{"formula": "monoclinic Rb2CeTe3", "sg": "C2/m", "xc": "r2SCAN+rVV10", "average net Bader charge per Rb atom [e]": 0.78, "average net Bader charge per Ce atom [e]": 1.72, "average net Bader charge per Te atom [e]": -1.09}
{"formula": "monoclinic K3Sn(HF2)F6", "sg": "C2/c", "xc": "r2SCAN", "average net Bader charge per K atom [e]": 0.91, "average net Bader charge per Sn atom [e]": 2.82, "average net Bader charge per H atom [e]": 0.73, "average net Bader charge per F atom [e]": -0.79}
{"formula": "hexagonal K3Si(NO3)F6", "sg": "P63/mmc", "xc": "r2SCAN", "average net Bader charge per K atom [e]": 0.91, "average net Bader charge per Si atom [e]": 3.41, "average net Bader charge per N atom [e]": 0.91, "average net Bader charge per O atom [e]": -0.60, "average net Bader charge per F atom [e]": -0.87}
{"formula": "rhombohedral Sc4Ir2ZnGa", "sg": "R-3m", "xc": "r2SCAN", "average net Bader charge per Sc atom [e]": 1.56, "average net Bader charge per Ir atom [e]": -2.36, "average net Bader charge per Zn atom [e]": -0.67, "average net Bader charge per Ga atom [e]": -0.87}